- an O vacancy with 2 N in place of 2 O beside it near the interface of amorphous SiO2 on amorphous InGaZnO4 (model 2), 3.2 Å into the amorphous InGaZnO4 from interface 1: HSE (remark: one site in one model; the defect moves or rebonds away from this site; this method missed its lab check) isotropic 14N hyperfine splitting constant of the atom bearing the most spin density, in the +3 charge state 28.1 MHz
- reaction of AlH(CH3)2 with SiHCl3 to form AlH(SiCl3)(CH3) and CH4 in the gas phase: ωB97X-D3(BJ) ΔS of reaction at 1 bar and 298 K -16.3 J/(mol K), ΣZPE(products) − ΣZPE(reactants) 4.5 kJ/mol
- cubic C (Fd-3m), C primary knock-on atom (PKA), E_PKA = 46.9 eV, one run, T = 0 K, 184 atoms, CN = 4 (C), initial velocity along [0.69 1 -0.38], 54° off the PKA→bonded neighbor vector, impact parameter b = 0.8 Å to C 4.3 Å ahead: r²SCAN molecular dynamics distance of the primary knock-on atom (PKA) from its initial position at 24.5 fs 3.42 Å, distance of the primary knock-on atom (PKA) from its initial position at 37.18 fs 3.79 Å, distance of the primary knock-on atom (PKA) from its initial position at 54.44 fs 4.01 Å, distance of the primary knock-on atom (PKA) from its initial position at 81.93 fs 3.66 Å, distance of the primary knock-on atom (PKA) from its initial position at 122.04 fs 3.95 Å, distance of the primary knock-on atom (PKA) from its initial position at 181.55 fs 3.73 Å
- elementary step CH3CCHC* + * → CH2CCHC* + H* on Rh(111): rev-vdW-DF2 length of the breaking C-H bond in the transition state 1.52 Å, magnitude of the imaginary vibrational wavenumber at the saddle point, slab kept rigid 846 cm^-1, net Bader charge of the adsorbate at the transition state -0.44 e, E_ZPE(TS) − E_ZPE(IS) -0.13 eV